First-principles data

r2SCAN meta-GGA predicts that MoRu6Al5 (space group Cmmm) has an unscreened Drude plasma energy of 4.41 eV, a minimum unscreened plasma energy over polarizations of 4.13 eV, a lowest volume plasmon energy E_p of 22.51 eV, a solar absorptance α_s (opaque) of 47 %, a visible transmittance T_vis at a film thickness of 10 nm of 20 % and a hyperbolic window width of 0.00 eV. r2SCAN meta-GGA predicts that SrAl (space group Cmcm) has an unscreened Drude plasma energy of 2.99 eV, a minimum unscreened plasma energy over polarizations of 2.35 eV, a lowest volume plasmon energy E_p of 10.03 eV, a plasmonic quality factor −ε_1/ε_2 at 633 nm of 0.14, a solar absorptance α_s (opaque) of 50 % and a visible transmittance T_vis at a film thickness of 10 nm of 41 %. r2SCAN meta-GGA gives ScFePd6 (space group Fm-3m) an unscreened Drude plasma energy of 4.54 eV, a lowest volume plasmon energy E_p of 8.85 eV, a solar absorptance α_s (opaque) of 40 %, a visible transmittance T_vis at a film thickness of 10 nm of 15 % and a mean imaginary part of the interband dielectric function from 800 to 2500 nm of 34. r2SCAN meta-GGA gives Cu3RhHf8 (space group P4/mmm, No. 123) an unscreened Drude plasma energy of 3.32 eV, a minimum unscreened plasma energy over polarizations of 1.85 eV, a lowest volume plasmon energy E_p of 15.99 eV, a solar absorptance α_s (opaque) of 42 %, a visible transmittance T_vis at a film thickness of 10 nm of 22 % and a hyperbolic window width of 0.00 eV. r2SCAN meta-GGA gives Ta4SiC2As (space group P-6m2, No. 187) an unscreened Drude plasma energy of 4.23 eV, a minimum unscreened plasma energy over polarizations of 4.08 eV, a lowest volume plasmon energy E_p of 22.06 eV, a solar absorptance α_s (opaque) of 43 %, a visible transmittance T_vis at a film thickness of 10 nm of 23 % and a hyperbolic window width of 0.00 eV. r2SCAN meta-GGA gives Os3Re (space group P63/mmc, No. 194) an unscreened Drude plasma energy of 5.84 eV, a minimum unscreened plasma energy over polarizations of 4.55 eV, a solar absorptance α_s (opaque) of 38 %, a visible transmittance T_vis at a film thickness of 10 nm of 23 %, a hyperbolic window width of 0.00 eV and a mean imaginary part of the interband dielectric function from 800 to 2500 nm of 43. r2SCAN meta-GGA gives Sn3CuPt4Sr2 (space group P-4m2, No. 115) an unscreened Drude plasma energy of 4.65 eV, a minimum unscreened plasma energy over polarizations of 3.54 eV, a lowest volume plasmon energy E_p of 12.23 eV, a plasmonic quality factor −ε_1/ε_2 at 633 nm of 0.58, a solar absorptance α_s (opaque) of 37 % and a visible transmittance T_vis at a film thickness of 10 nm of 38 %. r2SCAN meta-GGA predicts that Zn2AuPt (space group Pmmm, No. 47) has an unscreened Drude plasma energy of 7.68 eV, a minimum unscreened plasma energy over polarizations of 6.53 eV, a lowest volume plasmon energy E_p of 15.22 eV, a plasmonic quality factor −ε_1/ε_2 at 633 nm of 0.99, a solar absorptance α_s (opaque) of 28 % and a visible transmittance T_vis at a film thickness of 10 nm of 40 %.